At the PET-OMat-S (machine-learned potential) level, C6 Nb5 (space group #193) shows a lowest optical phonon at the zone centre (negative if imaginary) of 118.5 cm⁻¹.

At the SevenNet-l3i5 (machine-learned potential) level, NiSi2 (space group Fm-3m) (+0.75% shear strain between [001] and [110]) shows an energy relative to the unstrained cell of 0.055 meV/atom and a shear stress of 0.174 GPa.

At the PET-OMAD-S (machine-learned potential) level, Ge3 N8 Si1 Sn2 (space group #8) (biaxially strained by +1% in the (001) plane) shows a volume of 10.9 Å³/atom.

At the r2SCAN level, Hg3 Sb1 (space group #225) shows a density of states within about 0.2 eV of the Fermi level of 0.460 states/eV per atom and a mean Fermi velocity of 7.763 10⁵ m/s.

At the r2SCAN level, Cu2 Mn1 Sn1 (space group #63) (biaxially strained by -0.75% in the (100) plane) shows a magnetic moment of 0.99 μB/atom. Experiment gives unstrained Cu2 Mn1 Sn1 (Fm-3m) a saturation moment per atom of 1.02 μB.

At the SevenNet-l3i5 (machine-learned potential) level, Au2 In3 Ni2 Sn3 (space group #156) (biaxially strained by +0.8% in the (10-10) plane) shows a volume of 21.8 Å³/atom.

At the TPSS level, Ir1 O4 Ti1 (space group #65) (remark: doubtful: it includes the strain energy of another functional's geometry) shows a formation energy of -1.85 eV/atom.

According to PBE, Mn1 Os1 Pr4 (space group #119) has a formation energy of 0.07 eV/atom.